Calculated properties

the study of doping limits (r2SCAN, against HSE06's band edges) predicts that AgZnInTe<sub>3</sub> (C222<sub>1</sub>) has a p-type doping limit relative to the valence band maximum of 0.19 eV, an E<sub>C</sub> − E<sub>F</sub> at the n-type doping limit of 0.24 eV and a minimum of the electron and hole doping limits of 0.19 eV.

the study of doping limits (r2SCAN+rVV10, against HSE06's band edges) predicts that PbGeS<sub>2</sub> (P2<sub>1</sub>/c) has a p-type doping limit relative to the valence band maximum of 0.35 eV and an E<sub>C</sub> − E<sub>F</sub> at the n-type doping limit of 0.49 eV.

the study of doping limits (r2SCAN+rVV10, against HSE06's band edges) gives Hg<sub>2</sub>BeTe<sub>3</sub> (Cc) a p-type doping limit relative to the valence band maximum of -0.44 eV and an E<sub>C</sub> − E<sub>F</sub> at the n-type doping limit of 0.321 eV.

the study of doping limits (r2SCAN, against HSE06's band edges) predicts that CaGeO<sub>3</sub> (calcium metagermanate) (P-1) has a p-type doping limit relative to the valence band maximum of 1.74 eV.